Computed values

According to HSE06 on r2SCAN geometries, an O atom (bonded to 2 In and 1 Zn; 3.45 Å from the defect) at an O vacancy holding one H (charge -1; as H on metal; the missing O was bonded to 1 In, 1 Ga and 1 Zn; nearest metals In at 1.5 Å, Ga at 1.7 Å, Zn at 1.9 Å, Zn at 3.4 Å and Zn at 3.4 Å) in InGaZnO4 (amorphous, low density, 5.24 g/cm³) (remark: such values missed their lab check; a learned potential made the glass; metals trap two of the electrons, and in HSE06 such forms are almost never as stable as charge +1; the sign means little, as η is near 1) has a ¹⁷O C_Q of 5.52 MHz.